Crystal & Symmetry & System & Functional & Remark & Result \\
\hline
unsupported 6-cation-layer Hf₀.₅Zr₀.₅O₂ (1̄11) slab cleaved from the monoclinic P21/c phase & - & Hf and Zr in alternate planes, with 2 H2O taken up on each face, doped with 2 N for O and 1 O vacancy per 44 Å² cell, dopants in the second cation layer at the face with the higher vacuum level before doping & r²SCAN on r²SCAN+rVV10 geometries & the same calculation in r2SCAN+rVV10 missed its lab check & E_seg relative to the film center (negative favors segregation) -0.038 eV per N \\
monoclinic HfO2 & P21/c & La on Hf's site next to interstitial Cu, charge 0 & r2SCAN & such values missed their lab check & O 1s XPS binding energy shift from the pristine host (initial-state approximation, one atom 5.7 Å away from the defect center) -0.21 eV \\
amorphous In-Ga-Zn oxide (In:Ga:Zn = 1:1:2) & - & Ga atom (bonded to 4 O; 3.23 Å from the defect) at interstitial H (charge +1; as a hydroxyl; nearest metals Ga at 2.5 Å, In at 2.6 Å, In at 2.7 Å, Ga at 2.9 Å and Zn at 3.0 Å) & r2SCAN & such values missed their lab check; a learned potential made the glass & C_Q (e²qQ/h) of ⁷¹Ga 10.8 MHz; quadrupolar asymmetry parameter ηQ 0.84 \\
(110) facet of NiF₂ & - & reaction NiH* + F* + SiH4(g) → NiH2* + SiH3F(g) at a top Ni atom (originally bonded to 5 F), 1.20 nm² surface cell & HSE06-D3(BJ)//r²SCAN+rVV10 & not checked against measurements & ΔE of ligand uptake 0.11 eV \\
Sn_6/TaC(100) (clean surface) & - & unreacted on the surface & r²SCAN+rVV10 & this method missed its lab check; a larger cell may hold a lower, longer shape & energy of the non-flat (heaped or upright) geometry referenced to the flat-lying geometry 0.59 eV \\
Si dangling bond (backed by three Si) with Al in place of the Si near the interface of SiO2 on Si0.75Ge0.25(001) strained to Si & - & 0.8 Å from interface 2 on the Si₀.₇₅Ge₀.₂₅ side & HSE06 & one site in one model; shallow levels aren't counted & q (E_VBM ≤ EF ≤ E_CBM, Si₀.₇₅Ge₀.₂₅) 0.00 e \\
α-In₂Se₃-structured GaInS₂Se monolayer ordered S-Ga-Se-In-S from its bottom face & - & polar form: fourfold metal down, structure: reversed, fourfold metal up, lattice of the polar form & LDA & not checked against measurements & ΔE relative to the polar phase 313.00 meV per 5-atom cell; voltage of the top-side vacuum with respect to the bottom-side vacuum 1.178 V \\
adsorbed O₃ on clean InAs(110) & - & 0.64 intact molecules per nm² & rev-vdW-DF2//r²SCAN+rVV10 & the same calculation in r2SCAN+rVV10 missed its lab check; at best metastable, as a reacted form is lower in r2SCAN+rVV10; a bond of the surface opens & adsorption energy (negative if bound) -2.13 eV \\
H-passivated Si(110) surface with one H per top-layer Si & - & ordered monolayer of the alkyne C20H38 (Si-H* + R-C≡CH → Si-CH=CHR*, R = octadecyl), areal density 3.19 nm⁻², 2-molecule supercell & r²SCAN+rVV10 on rev-vdW-DF2 geometries & not checked against measurements & grafting energy per molecule from the vapour onto the ungrafted surface (favourable when negative) -3.59 eV \\
previously adsorbate-free (110) face of rutile-structure TiO₂ loaded with 5.2 HBr per square nanometer & - & 1.15 nm² surface cell & r²SCAN+rVV10 & a rebuilt layer, which a real surface needn't reach; sensitive to the slab's thickness & vacuum-level shift ΔE_vac from the unmodified surface, with the slab-interior potential as reference 0.58 eV \\
cubic yttrium(III) oxide & Ia3̄, cubic & F–Hf complex (F_O–Hf_Y), lowest-energy configuration for each charge state & DD-r²SCAN & the supercell may bias an open shell's anisotropy; not checked against measurements & lowest principal value of the force dipole tensor at defect charge q = -1, Fermi level at the top of the valence band (positive when it dilates the crystal) -0.8 eV; middle eigenvalue of the elastic dipole tensor, charge state -1, EF at the valence band maximum (positive for lattice expansion) 2.3 eV; largest principal elastic dipole component, q = -1, Fermi level referenced to and set at the VBM (positive sign for lattice dilation) 6.9 eV \\
Cl GB diffusion, Σ13 (510)[001] symmetric tilt boundary in bcc Mo & - & - & RPBE & the same calculation in r2SCAN missed its lab check; may depend on the cell's width & activation energy for migration of the Cl interstitial or interstitialcy along [15̄0] 2.78 eV \\
surface-bound CH₃CCH on aluminum-terminated Ni₂Al₃(101̄1) & - & - & rev-vdW-DF2 & this method missed its lab check on binding energies & ΔG_ads (harmonic approximation, 200 °C, 10 Pa) -1.35 eV; ΔG_ads (harmonic approximation, 300 °C, 10 Pa) -1.07 eV; ΔG_ads (harmonic approximation, 400 °C, 10 Pa) -0.80 eV \\
zinc(II) oxide & - & Pt replacing Zn, charge -1, spin 1/2, about Cs symmetry, nucleus: O with 3 Zn at 1.95 Å and 1 Pt at 2.29 Å, 2.29 Å from the atom with the most spin & r²SCAN on HSE06 geometries & - & ¹⁷O quadrupole coupling constant -2.25 MHz; net spin within the atom's Voronoi cell 0.149 electrons \\
Si_Ga defect near the interface of Si₃N₄ with the polar faces of Al₀.₂₅Ga₀.₇₅N & - & 3.9 Å into the Al0.25Ga0.75N from interface 2, the N face, (000-1), of Al0.25Ga0.75N against Si3N4, at a site bonded to 4 N, Fermi level at the VBM of Al0.25Ga0.75N, against Si and α-Ga & r2SCAN & one site in one model; not checked against measurements & formation energy of the defect with charge q = +1 -2.80 eV \\
ceria (CeO2) & Fm-3m & Cd on Ce's site & HSE06 & r2SCAN misplaces the host's 4f levels; the host's gap may be too narrow & (0/+) donor level above the valence band 1.20 eV; donor ionization energy (0/+) 2.42 eV; (2−/0) transition level above the valence band 1.45 eV; (2−/0) transition level below the conduction band 2.18 eV \\
beta-Ga2O3 & C2/m & Li on Ga's site, charge -1, spin 1/2, on the Ga site with 4 O at a mean 1.84 Å, about Cs symmetry, nucleus: Ga with 6 O at 1.93 to 2.12 Å, 4.7 Å from the atom with the most spin, mean of 2 alike & DD-PBE0 on HSE06 geometries & - & e²qQ/h for ⁶⁹Ga 12.9 MHz; net spin within the atom's Voronoi cell 0.000 electrons \\
Co(0001) (clean surface) & - & surface Co atom (bonded to 9 Co, and to C of the adsorbate; 0.1 Å above the adsorbate-free surface's top heavy atom; one of 3 alike) beside the adsorbed product of the step Mo(CO)6 → Mo(CO)5* + CO*, at a coverage of 1.19/nm² & RPBE ΔSCF on r²SCAN+rVV10 geometries & its lab check passed, but had no case like this; the product may have lower forms; about the mean of a spin-split line & Co 2p3/2 core-level shift with respect to the substrate line -0.15 eV \\
Ti substituting for Si at the (211) twin boundary in C11b MoSi₂ & - & most favorable segregation site, 1 solute per 0.85 nm² & r2SCAN & - & shortest Ti–Si interatomic distance involving the solute 2.61 angstrom; shortest Ti–Mo interatomic distance involving the solute 2.68 angstrom; QTAIM charge of the Ti solute 1.31 e; atomic volume of the Ti solute (Voronoi) 15.5 Å^3 \\
interstitial oxygen near the interface between amorphous ZrO₂ and the underlying amorphous Al₂O₃ & - & located 4.3 Å inside the amorphous ZrO₂ layer from interface 1, coordinated by 1 O + 2 Zr at charge +2 and by 3 Zr at charge -2 & TASK & one site in one model; one charge is only metastable; the glass itself may hold the carrier; includes a wider rearrangement of the stack; the defect moves or rebonds away from this site; its depth differs with its charge; the same calculation in HSE06 missed its lab check & ε(+2/+1) − E_VBM, a-ZrO₂ -0.02 eV; ε(+2/0) − E_VBM, a-ZrO₂ -0.03 eV \\
gaseous YCl3(NHMe2) & - & name: trichloro(dimethylamine)yttrium & binary-encounter-Bethe (BEB) theory on G0W0 levels//ωB97X-D3(BJ) & not checked against measurements & total electron impact ionisation cross-section at 100 eV 22.2 Å²; total electron impact ionisation cross-section at 200 eV 17.3 Å²; total electron impact ionisation cross-section at 500 eV 9.95 Å²; total electron impact ionisation cross-section at 1000 eV 5.99 Å² \\
beta-trisilicon tetranitride & P6₃/m, hexagonal & Ti–H complex (Ti_Si–Hᵢ), M_tot = 0 μ_B at q = +1, M_tot = 1 μ_B at q = 0, metastable state at q = 0 & DD-r²SCAN & such barriers missed their lab check, and real ones can be far lower & hole capture barrier Eb (classical, CCD, initial charge state q = 0) 1.75 eV; non-radiative hole-capture barrier by Marcus theory, starting from charge state 0 1.58 eV \\
gas-phase reaction RhCl₃ + HBr → RhBrCl₂ + HCl & - & - & ωB97X-D3(BJ) & a ground state's spin is unsure & length of the reacting Rh–Cl bond in the first reactant 2.16 angstrom; MBO(Rh–Cl) for the reacting bond in the first reactant 1.09; Hirshfeld stockholder charge of the first reactant's rhodium atom 0.47 e \\
CuBe & Pm3̄m, cubic & under (110)[11̄1] shear, all other stress components relaxed & r2SCAN & the structure may change to another form before the highest stress & frequency of the softest non-translational phonon mode in a small supercell under 24.5% shear strain (negative values denote imaginary modes) -0.74 THz \\
slab of Pca2_1 Hf₀.₅Zr₀.₅O₂(001) in contact on both sides with the Si face of short-circuited CoSi₂(001) electrodes & - & single-domain ordered alloy with 8 cation layers, abrupt contacts to fluorite-type CoSi₂ strained to the film's lattice, zero of polarization at cubic fluorite & PBEsol on r²SCAN+rVV10 geometries & the same calculation in r2SCAN+rVV10 missed its lab check; the electrode is strained by up to 5.1%; includes any change in the interface's bonding & Φn(P away from electrode) − Φn(P toward electrode) 0.02 eV \\
aqueous cleavage of the Si-Ge bond of Si(OH)2-Ge on an edge of a ten-atom cage cut from silicon and capped with H, as on a (100) face, with Si elsewhere (a cluster model of SiGe) by HF2⁻ & - & 3 extra explicit H2O, [etchant] = 1 M, associative pathway & ωB97M-V/SMD//B3LYP-D4 & this method missed its lab check & electronic complexation energy (reactant complex minus separated reactants) -49.8 kJ mol⁻¹; ΔE‡_el (separated reactants → TS1, Si-F bond formation) -27.9 kJ mol⁻¹; ΔEel (separated reactants → INT1 adduct) -52.4 kJ mol⁻¹; electronic energy of the silicon–germanium bond cleavage transition state (TS2) referenced to the infinitely separated reactants -50.1 kJ mol⁻¹; electronic energy of the second intermediate (bond cleaved, new group on the central atom) relative to the separated reactants -64.4 kJ mol⁻¹; relative electronic energy of TS3 (H transfer, separated reactants set to zero) -29.0 kJ mol⁻¹ \\
α-Ga₂O₃ (R-3c) doped with F on 4.17% of the O sites (2.6×10²¹ cm⁻³) & - & neutral dopants in a periodic supercell, undoped r2SCAN lattice parameters, without SOC & r2SCAN & the same calculation in HSE06 missed its lab check & Fermi energy measured from the top of the valence band 5.187 eV; conduction-electron optical mass m_opt 0.537 mₑ; bare free-carrier plasmon energy 2.58 eV \\
platinum dialuminide & Fm3̄m, cubic & fluorite structure, strained along the (110) plane normal with transverse dimensions clamped & r2SCAN & - & length of the most stretched Pt–Al bond at 0% tensile strain 2.554 angstrom; length of the most stretched Pt–Al bond at 1.2% tensile strain 2.569 angstrom; length of the most stretched Pt–Al bond at 3% tensile strain 2.593 angstrom; length of the most stretched Pt–Al bond at 6% tensile strain 2.635 angstrom; length of the most stretched Pt–Al bond at 9% tensile strain 2.682 angstrom; length of the most stretched Pt–Al bond at 12% tensile strain 2.732 angstrom \\
gaseous InMe(Me-amd) & - & name: (N,N'-dimethylacetamidinato)(methyl)indium & CCSD(T)//ωB97X-D3(BJ) & not checked against measurements & vertical ionization potential 6.47 eV; adiabatic ionization potential 5.42 eV; EA (vertical) 0.72 eV; AEA 1.26 eV; vertical photodetachment energy of the anion 1.62 eV \\
wurtzite GaN & P63mc & Au on Ga's site, charge +1, spin 3/2, about C3v symmetry, nucleus: N with 3 Ga at 1.95 to 1.96 Å and 1 Au at 2.12 Å, 2.12 Å from the atom with the most spin, mean of 4 alike & r²SCAN on HSE06 geometries & - & CQ(¹⁴N) 2.49 MHz; net spin within the atom's Voronoi cell 0.429 electrons \\
GeS₂ (amorphous) & - & one triplet O2 molecule, at the minimum-energy site of one simulation cell, centre 3.1 Å from the closest atom of the guest-free glass, closest contact O···S = 3.09 Å & r²SCAN on r²SCAN+rVV10 geometries & not checked against measurements; a learned potential made the glass; the search can miss sites where the gas takes an electron or reacts & incorporation energy E_inc (free-gas reference, negative means bound) 0.03 eV \\
(100)-oriented Si₀.₅Ge₀.₅ (2×1 reconstruction, starting termination of one H per dimer atom, subsequent HCl uptake of 4.9 nm⁻²) & - & recoil ejection of H from the surface, primary knock-on atom H, 1.98 Å deeper than the outermost atom, 1 H–Ge bond to the slab, directed along the normal toward vacuum, 1.22 nm² cell, 0 K & r²SCAN+rVV10 on r²SCAN geometries & not checked against measurements & unrelaxed removal energy of neutral H (all atoms fixed) 3.27 eV \\